- CuPd<sub>3</sub>Sc<sub>4</sub> (P4/mmm): anisotropic Eliashberg theory in PBEsol superconducting temperature by anisotropic Eliashberg theory 0.4 K
- ScHfN2 (R-3m): anisotropic Eliashberg theory in PBEsol superconducting temperature by anisotropic Eliashberg theory 0.9 K